[DFT-PBE] 2H-AgCoO2 (P63/mmc): volume = 11.2 Å³ per atom